DFT results

According to PET-OMat-S (machine-learned potential), Fe3Ni7 (space group C2/m) has a ΔH_f of -0.07 eV per atom.
According to DFT (PBEsol), Na₂SnICl₃ (space group Amm2) has a longitudinal sound velocity v_l (polycrystalline) of 2.897 km s⁻¹, an aggregate shear-wave velocity V_S of 1.561 km s⁻¹ and a θ_D from elastic constants of 169.9 K.
According to DFT (r2SCAN), MgV₂O₅ (space group Cmcm) has a magnetization M of 0.25 μB/atom.
According to hybrid DFT (HSE06), a neutral P vacancy (site 3 of 7) in In7AlP7As (space group Pm) (32-atom cell, from the pure elements) (remark: doubtful: it includes the strain energy of another functional's geometry) has an energy of formation of 2.94 eV.
According to DFT (r2SCAN), the (11-20) surface of In2Al2BAs5 (space group R3m) (6.0 Å film) has a computed direct gap E_g,dir of 0.349 eV.
According to DFT (LDA), LaFeCN (space group P4/nmm) has a DOS within ~0.4 eV of E_F of 0.421 states/eV per atom.
According to DFT (r2SCAN), W_Ta in Ta₄FeP (space group P4/mcc) (substitution level 1/16) has a substitution energy of 0.52 eV.
According to r²SCAN+SOC, the MgZr₃Pt₂PdAl₂ (0 1 0) surface (space group Amm2) (18.6 Å slab) has a computed E_gap of 0.00 eV.
According to r²SCAN+rVV10, Sn_Al (next to 12 Al) in Cu₂Al₅ (space group R3̄m) (substitution level 1/35) has a substitution energy of 1.12 eV.
At the DFT (r2SCAN) level, ScAgSe₂ (space group P3̄m1) shows a G_VRH of 21.66 GPa, a Hill Young's modulus E_H of 58.82 GPa, a c11 of 112.8 GPa, a c12 of 49.24 GPa, a c13 of 46.77 GPa and a c33 of 108.4 GPa.
At the hybrid DFT (HSE06) level, the Al₄PAs₂Sb (1 0 0) surface (space group I4̄2m) (8.6 Å slab) shows a computed direct gap E_g,dir of 0.725 eV.
At the PBEsol+DMFT level, the C40 TiSi₂ (112̄0) surface (3.9 Å slab) shows a largest long-lived d-shell local moment in the paramagnetic state of 0.225 μB, a maximum short-time (τ = 0) d-shell moment of 1.661 μB and a quasiparticle mass enhancement of 1.172.
At the PET-OMat-S (machine-learned potential) level, Ti₂Ag (space group P2/m) shows an average volume per atom of 17.2 Å3/atom.
At the hybrid DFT (HSE06) level, Cᵢ⁰ in CdHgC₄N₄S₄ (space group P1) (28-atom supercell) shows a computed E_gap (HOMO-LUMO) of 1.775 eV.
According to PET-OMat-S (machine-learned potential), Co₃Pt₃Cu (space group R3m) has a c44 of 67.44 GPa and a VRH Poisson's ratio of 0.302.
According to M08-SO, Cu2Al2Se3Te (space group C2) has a computed width of the largest electronic gap close to E_F of 4.178 eV and a computed E_gap (HOMO-LUMO) of 4.178 eV.
At the DFT (PBEsol) level, Vac_Hf⁰ (site 3 of 3) in Hf₃W₃C₄Si₂ (space group P3m1) (48-atom supercell) (remark: doubtful: the cells may differ in a second way, such as a distortion that only some of them made, so their differences needn't come from the stated change) shows a DOS within ~0.4 eV of E_F of 0.415 states/eV per atom.
At the DFT (r2SCAN) level, Cd_Zn⁰ (next to 4 S) in Cd₄Zn₂S₅Te (space group P3m1) (36-atom host supercell, chemical potentials taken from the elemental phases) shows an energy of formation of -0.03 eV.
According to rev-vdW-DF2, Vac_W⁰ (site 1 of 2) in TaNbW₂Se₈ (space group P3m1) (36-atom host supercell, chemical potentials taken from the elemental phases) (remark: doubtful: it includes the strain energy of another functional's geometry) has an energy of formation of 4.60 eV.
According to PBEsol+D3, Cu₄Sn₃Pb₅ (space group P4̄3m) (remark: doubtful) has a DOS within ~0.4 eV of E_F of 0.578 states/eV per atom.
At the DFT (r2SCAN) level, Ru_P⁰ in SrRu₂P₂ (space group I4/mmm) (25-atom host supercell, chemical potentials taken from the elemental phases) shows an energy of formation of 4.36 eV.
According to hybrid DFT (HSE06), SrMg4Ag2 (space group P42/mnm) has a DOS within ~0.4 eV of E_F of 0.346 states/eV per atom.
According to r²SCAN+SOC, the Ir₃Pt (1 1 0) surface (space group P4/mmm) (9.6 Å slab) (remark: doubtful: it includes the strain energy of another functional's geometry) has a surface energy of 2.79 J/m2.
According to mTASK, the ZnInF₆ (112̄0) surface (space group R3̄) (13.2 Å slab) has a DOS within ~0.2 eV of E_F of 0.710 states/eV per atom.